Q: What does PBEsol + harmonic transition-state theory on rescaled r2SCAN geometries and vibrations give for S_{i} migration in rhodium silicide (RhSi) in #62 (sulfur substitutes for and ejects a lattice silicon atom during migration, along [010], where diffusion is fastest) (remark: not checked against measurements; most of the impurity would be trapped at vacancies, so a measured diffusivity would be lower)?
A: The log10 of the diffusivity in m²/s (100 °C) is -21.0, the log10 of the diffusivity in m²/s (400 °C) is -14.2, the log10 of the diffusivity in m²/s (800 °C) is -11.1, the activation energy of diffusion (Arrhenius slope at 400 °C) is 1.12 eV and the log10 of the diffusion prefactor D0 in m²/s (400 °C) is -5.8.

Q: What does r²SCAN give for an In atom (bonded to 5 O; to 6 O without the defect; 2.47 Å from the defect) at an O vacancy (charge 0; the missing O was bonded to 4 In; nearest metals In at 1.5 Å, In at 2.2 Å, In at 2.2 Å, In at 2.5 Å and In at 3.7 Å) in a-InGaO (In:Ga = 3:1) (remark: not checked against measurements; a learned potential made the glass; with the core hole its sign may differ)?
A: The initial-state In 1s binding-energy shift (relative to its element's mean in the defect-free film) is 0.75 eV and the initial-state In 1s binding-energy shift (relative to the same atom without the defect) is 0.36 eV.

Q: What does r²SCAN give for Ba on Hf's site next to F on O's site in monoclinic HfO2 in P21/c (on the O site with 3 Hf neighbours at a mean 2.08 Å, net spin 0 μB at charge +1 and 1 μB at charge 0) (remark: one charge is never the lowest (negative U); this method missed its lab check)?
A: The transition level above valence band (+1/0) is 0.50 eV and the transition level below conduction band (+1/0) is 4.09 eV.

Task: estimate the HISS result for the As–As complex (As_{N}–As_{N}) in alpha-GaN (spin state with total moment 0 μB for defect charge +2 and 1 μB for defect charge +1) (remark: such values missed their lab check).
Answer: relaxation energy (charge +2, from the geometry of charge +1) 0.94 eV, Huang Rhys factor (charge +2, from the geometry of charge +1) 33, effective phonon energy (charge +2, along the +2/+1 configuration coordinate) 26 meV, relaxation energy (charge +1, from the geometry of charge +2) 1.12 eV, Huang Rhys factor (charge +1, from the geometry of charge +2) 45 and effective phonon energy (charge +1, along the +2/+1 configuration coordinate) 23 meV

Q: What does RPBE//rev-vdW-DF2 give for oxygen loss from adsorbed HCOOH (HCOOH* → CHOH* + O*) on the Rh(211) slab carrying 1.7 preadsorbed C5H4Me groups per nm² (periodic surface cell of 1.78 square nanometres) (remark: the layer has a lower arrangement that the search missed)?
A: The activation barrier from the adsorbed reactant is 1.05 eV and the reverse activation barrier from the separately adsorbed products is 1.14 eV.

Q: What does PBEsol on r2SCAN geometries give for Ca migration by the vacancy mechanism in NiAl in Pm-3m (starting from Ca on Ni's site and a vacancy of Ni, whose lowest pair has Ca moved to Al's site) (remark: not checked against measurements; a lower resting form in this method isn't counted; may not be converged with the cell's size; the host rearranges differently round the pair and the lone vacancy)?
A: The solute-vacancy binding energy (positive if they attract) is 0.12 eV.

Q: What does HSE06-D3(BJ)//r2SCAN+rVV10 give for the etch step (*Ge)3GeH + Br2(g) → (*Ge)3GeBr + HBr(g) (Br2 replacing H) on Ge(111), with one H on each top Ge atom (1.25 nm² cell) (remark: not checked against measurements)?
A: The reaction energy (from the separated reactants to the separated products) is -2.02 eV.

Q: What does HSE give for an yttrium–oxygen divacancy (V_{Y}–V_{O}) in cubic Y2O3 in #206 (charge 0, spin 1/2, on the Y site with 6 O at a mean 2.28 Å, about C1 symmetry, nucleus: Y with 6 O at 2.19 to 2.32 Å, 2.28 Å from the atom with the most spin) (remark: this charge is never the stable one; the isotropic part lacks core polarization)?
A: The isotropic ⁸⁹Y hyperfine coupling a is 7.58 MHz and the axial ⁸⁹Y hyperfine coupling b (A∥ = a + 2b) is 0.19 MHz.